In2 La3 (space group Immm, No. 71), -3.6% (010) biaxial strain
functional: DFT (r2SCAN)
length of lattice vector a: 5.136 Å
lattice parameter b: 7.645 Å
lattice parameter c: 7.833 Å
crystallographic density D_x: 6.979 g/cm³
mean nearest-neighbour (NN) spacing: 3.134 Å
shortest bond length from In to its first coordination sphere: 2.982 Å

Al4 As1 B2 Sb5 (space group P3m1, No. 156)
functional: PET-OMAD-S (machine-learned potential)
lowest zone-center optical phonon frequency (negative if imaginary): 29.90 cm⁻¹